Calculations on Ta72Si18N10 in the amorphous state (quenched from the melt) with PBEsol (remark: a learned potential made the glass) yield a typical distance from N to the nearest N of 3.20 Å, a typical distance from N to the nearest Si of 3.34 Å, a typical distance from N to the nearest Ta of 2.07 Å, a typical distance from Si to the nearest Si of 3.05 Å, a typical distance from Si to the nearest Ta of 2.54 Å and a typical distance from Ta to the nearest Ta of 2.76 Å.

Calculations on Ti30Al45N25 in the amorphous state (quenched from the melt) with PBEsol (remark: its elements have begun to separate, so it may depend on the cell's size; a learned potential made the glass) yield a typical distance from N to the nearest N of 2.76 Å, a typical distance from N to the nearest Ti of 2.00 Å, a typical distance from N to the nearest Al of 1.94 Å, a typical distance from Ti to the nearest Ti of 2.80 Å, a typical distance from Ti to the nearest Al of 2.71 Å and a typical distance from Al to the nearest Al of 2.64 Å.